compound	space group	system	theory	E_sol(In_Y) [eV]	ΔH_sol(In on Y site) at saturation [eV]	volume change per In atom substituting for Y [Å³]	Eb(In_Y–vacancy) [eV]
YGa2	P6/mmm	dilute limit of In doping	r²SCAN	1.31	1.31	3.1	0.30